{"formula": "WMoS4", "case": "two-dimensional crystal", "xc": "GFN1-xTB (tight binding)", "remark": "without LO-TO splitting", "highest phonon wavenumber at q = 0 (without LO–TO splitting) [1/cm]": 433}
{"formula": "Pt2AgCu", "sg": "Fm-3m", "xc": "PET-OMat-S (machine-learned potential)", "remark": "without LO-TO splitting", "highest phonon wavenumber at q = 0 (without LO–TO splitting) [1/cm]": 186}
{"formula": "MgIn2S4", "sg": "Fd-3m", "xc": "PBEsol", "remark": "without LO-TO splitting", "highest phonon wavenumber at q = 0 (without LO–TO splitting) [1/cm]": 346}
{"formula": "Bi2SSeTe", "case": "two-dimensional crystal, +1.5% equibiaxial in-plane strain", "xc": "r2SCAN", "remark": "without LO-TO splitting", "highest phonon wavenumber at q = 0 (without LO–TO splitting) [1/cm]": 219}